First-principles data

compound  space group  functional  ΔH_f [eV/atom]
NaAsF6  P1  r²SCAN  -2.54
Al2Th2C3  Pnnm  r²SCAN  -0.46
IrZrAs  Pnma  r2SCAN+rVV10  -1.00
AlCuGe2As4  I-4  r2SCAN+rVV10  -0.19
SrCuSi  P-6m2  GGA-PBEsol  -0.35
SnCuHoCl6  P3  r²SCAN  -1.65
Be2Mo6C7  R-3m  r²SCAN  -0.18
Hf2BN  R-3m  r²SCAN  -1.37
CdCuCsS2  I-4m2  r2SCAN+rVV10  -0.84
CrIn3O6  R3  r2SCAN+U  -2.01
ScLiTe2  R-3m  r2SCAN+rVV10  -1.38
Sc4B3C  Cmcm  r²SCAN  -0.65
Pd2LuLi2  I4/mmm  r²SCAN  -0.60
BiSiF6  R32  r2SCAN+rVV10  -2.82
Sn2NiBa  Cmcm  r²SCAN  -0.52
GaCdCuS3  Cm  r²SCAN  -0.72